Simulation summary

the reaction SiH2F2* → SiHF2* + H* on Si-terminated TaSi2(10-12) was studied in optB88-vdW//rev-vdW-DF2 (remark: not checked against measurements), where its reaction energy (each species adsorbed separately) equals -0.22 eV.
Within DD-r2SCAN, the F–Mg complex (F(O)–Mg(Al)) in sapphire (Al₂O₃) (lowest-energy structure taken separately for each charge) (remark: the pair may not be bound; not checked against measurements) is found to have a relaxation volume (charge -2, Fermi level at the valence band top) of 10.9 Å³, a relaxation volume (charge -2, Fermi level at the conduction band bottom) of -5.2 Å³, a slope of the formation energy with tensile biaxial strain in the (001) plane (charge -2, Fermi level at the valence band top) of -511 meV/%, a slope of the formation energy with tensile strain under uniaxial stress along [100] (charge -2, Fermi level at the valence band top, minimum over orientations) of -204 meV/% and a slope of the formation energy with tensile strain under uniaxial stress along [100] (charge -2, Fermi level at the valence band top, maximum over orientations) of -159 meV/%.
Within DD-PBE0 on HSE06 geometries, a W interstitial (Wᵢ) in wurtzite GaN (charge +3, spin 1/2, about Cs symmetry, nucleus: Ga with 3 N at 1.94 to 1.95 Å, 1 W at 2.40 Å and 5 Ga at 2.48 to 2.56 Å, part of the defect, 2.4 Å from the atom with the most spin) is found to have a quadrupole coupling eQVzz/h of ⁶⁹Ga of -40.1 MHz and a net spin on the atom (in its Voronoi cell) of -0.027 electrons.
the dissociative attachment process e + GeH₂Cl → H + GeHCl⁻ in the gas phase was studied in PBE0-D3(BJ)//ωB97X-D3(BJ) (remark: not checked against measurements), where its thermochemical threshold energy at 0 K equals 0.57 eV.
rocksalt MgO ((111) layer biaxially strained by -1%, R3̄m space group) was studied in r2SCAN+rVV10 (remark: not checked against measurements), where its strain energy relative to the stress-free cell equals 5.1 meV per formula unit and its mean in-plane stress (positive if tensile) equals -4.5 GPa.
substitutional Zn at the Co site 0.1 Å below the Co/Si-terminated CoSi(100) surface was studied in RPBE on rescaled rev-vdW-DF2 geometries (remark: the same calculation in rev-vdW-DF2 missed its lab check on pure metals), where its segregation energy (from the like site 4.3 Å deep, negative if this site is favored) equals -1.49 eV.
Within r2SCAN-D4//ωB97X-D3(BJ), the loss of H⁻ from MoH(CO)₅ on gas-phase electron attachment to leave neutral Mo(CO)₅ (remark: not checked against measurements) is found to have a thermochemical threshold energy at 0 K of 0.82 eV.
Within r2SCAN with semicore states, a Zn atom (bonded to 5 O at 1.99 to 2.10 Å) in a-InGaZnO (In:Ga:Zn = 5:1:6) (quenched, defect-free, sample ID 3) (remark: such values missed their lab check; a learned potential made the glass) is found to have a quadrupole coupling C_Q of ⁶⁷Zn of 23.6 MHz.